Calculated properties

Calculations on the reaction Ru(dmbd)(CO)3 → Ru(dmbd)(CO)2* + CO* (Ru(dmbd)(CO)3 = tricarbonyl(2,3-dimethylbutadiene)ruthenium) at a full inhibitor layer of butanal (bound by butanal → C4H7O* + ½ H2; 3.8 per nm²) on pristine Ru(0001) (1.57 nm² cell) with r²SCAN+rVV10 (remark: an unconfirmed saddle; the inhibitors move aside, over an unknown barrier) yield a net Bader charge of the reacting C atom at the TS of 0.68 e.

Calculations on the reaction HfCp(NMe2)3 → C11H22HfN3* + H* (by C-H scission; HfCp(NMe2)3 = (cyclopentadienyl)tris(dimethylamido)hafnium) at a full inhibitor layer of aniline (bound by aniline → C6H6N* + ½ H2; 2.0 per nm²), less one molecule per cell, on bare W(110) (1.48 nm² cell) with r²SCAN+rVV10 (remark: an unconfirmed saddle) yield a net Bader charge of the reacting C atom at the TS of -0.54 e and a net Bader charge of the reacting H atom at the TS of -0.20 e.

With r²SCAN+rVV10, we obtain for the reaction C-H* + RuO4 → C-(RuO4·H)* at a full inhibitor layer of pivalic acid (bound by tBuCOOH + OH* → C5H9O2* + H2O; 0.7 per nm²) on methylated amorphous SiO$_2$ with 2.8 Si-CH$_3$/nm² and 1.4 OH/nm² (model of SiOCH) (1.45 nm² cell) (remark: one patch of a glass that a learned potential made; the slab may have a lower form) a net Bader charge of the reacting C atom at the TS of -0.80 e and a net Bader charge of the reacting H atom at the TS of 0.44 e.